{"formula": "Ru(CH3)Cl3 adsorbed on the Ru (0001) facet", "xc": "optB88-vdW//rev-vdW-DF2", "remark": "the same calculation in rev-vdW-DF2 missed its lab check", "formation energy (against Ru(s), CH4(g), HCl(g) and H2(g)) [eV]": -2.74}